We ran r2SCAN on Y3NiAl [Pnma] and found that its C_abs/V of a small sphere in water (400–700 nm) is 20 μm²/μm³ and its C_abs/V of a small sphere in water (700–1350 nm) is 5.4 μm²/μm³.

When tetragonal La4Cu3Bi8 [P-4m2] is calculated with r2SCAN+rVV10, the C_abs/V of a small sphere in water (400–700 nm) is 14 μm²/μm³ and the C_abs/V of a small sphere in water (700–1350 nm) is 7.5 μm²/μm³.

We ran r2SCAN on tetragonal Sr2IrPtN [P4/mmm] and found that its C_abs/V of a small sphere in water (400–700 nm) is 21 μm²/μm³ and its C_abs/V of a small sphere in water (700–1350 nm) is 5.4 μm²/μm³.

We ran r2SCAN on Hf3Au2Zn4 [C2/m] and found that its C_abs/V of a small sphere in water (400–700 nm) is 16 μm²/μm³ and its C_abs/V of a small sphere in water (700–1350 nm) is 5.6 μm²/μm³.

When tetragonal AgGa8Al2 [P4/mmm] is calculated with r2SCAN, the C_abs/V of a small sphere in water (400–700 nm) is 2.8 μm²/μm³ and the C_abs/V of a small sphere in water (700–1350 nm) is 0.98 μm²/μm³.

We ran r2SCAN on tetragonal Nb2Mo [I4/mmm] and found that its C_abs/V of a small sphere in water (400–700 nm) is 11 μm²/μm³ and its C_abs/V of a small sphere in water (700–1350 nm) is 3.9 μm²/μm³.

We ran r2SCAN on NbPtGe [Pnma] and found that its C_abs/V of a small sphere in water (400–700 nm) is 12 μm²/μm³ and its C_abs/V of a small sphere in water (700–1350 nm) is 4.3 μm²/μm³.

When NaZrS2 [R-3m] is calculated with r2SCAN, the C_abs/V of a small sphere in water (400–700 nm) is 5.9 μm²/μm³ and the C_abs/V of a small sphere in water (700–1350 nm) is 25 μm²/μm³.

We ran r2SCAN on tetragonal Ta2Nb2Ru [I4/mmm] and found that its C_abs/V of a small sphere in water (400–700 nm) is 12 μm²/μm³ and its C_abs/V of a small sphere in water (700–1350 nm) is 3.3 μm²/μm³.

When tetragonal Sc2Ru5B2Sb [P4/mbm] is calculated with r2SCAN, the C_abs/V of a small sphere in water (400–700 nm) is 9.8 μm²/μm³ and the C_abs/V of a small sphere in water (700–1350 nm) is 7.2 μm²/μm³.

When orthorhombic AgSnGeS4 [Imma] is calculated with r2SCAN, the C_abs/V of a small sphere in water (400–700 nm) is 5.2 μm²/μm³ and the C_abs/V of a small sphere in water (700–1350 nm) is 2.5 μm²/μm³.

When hexagonal SrLaPt2P2 [P63/mmc] is calculated with r2SCAN, the C_abs/V of a small sphere in water (400–700 nm) is 19 μm²/μm³ and the C_abs/V of a small sphere in water (700–1350 nm) is 5.5 μm²/μm³.